Computed values

With PBEsol ΔSCF on r2SCAN geometries, we obtain for a V(Cd)-V(Te) pair in zinc-blende cadmium telluride (charge 0, atom: Te with 3 Cd at 2.77 to 2.79 Å, 2.5 Å from the defect) (remark: such values missed their lab check, which had only other elements) an EB(Te 3d) − EB(Te 3d, perfect crystal) of -0.46 eV.